With SCAN, we obtain for L12 TiRh3 a DOS within ~0.4 eV of EF of 0.849 states/eV per atom.
With PBEsol, we obtain for the Mn_Ni defect in cubic Ni2Zn3Ge [Fd-3m, #227] (site fraction 1/8) a DOS within ~0.4 eV of EF of 0.370 states/eV per atom, a spin polarization near the Fermi level of -1.77 %, a total spin magnetic moment of the cell of 2.447 μ_B and a maximum local spin moment of 1.963 μ_B.
With PBEsol, we obtain for monoclinic Y4GaTeSe2 [P2/m, #10] a DOS within ~0.4 eV of EF of 0.395 states/eV per atom.
With vdW-DF-C09, we obtain for monoclinic Sn2TiS4Se2 [C2/m, #12] a DOS within ~0.4 eV of EF of 0.227 states/eV per atom.
With PBEsol, we obtain for the neutral Vac_O defect (next to 2 Ta) in tetragonal Sr2TaO4 [I4/mmm, #139] (35-atom simulation cell) a DOS within ~0.4 eV of EF of 0.261 states/eV per atom.
With PBEsol, we obtain for the Sn_Al defect in tetragonal La6AlBi [P4/mmm, #123] (site fraction 1/4) a DOS within ~0.4 eV of EF of 1.193 states/eV per atom.
With HISS, we obtain for monoclinic La4Sb3O4 [C2, #5] a DOS within ~0.4 eV of EF of 0.125 states/eV per atom.
Calculations on the Fe_Cu defect in cubic TiNi4Cu [F-43m, #216] (site fraction 1/4) with vdW-DF-C09 yield a DOS within ~0.4 eV of EF of 0.888 states/eV per atom, a spin polarization near the Fermi level of -22.04 %, a total spin magnetic moment of the cell of 3.776 μ_B and a maximum local spin moment of 2.845 μ_B.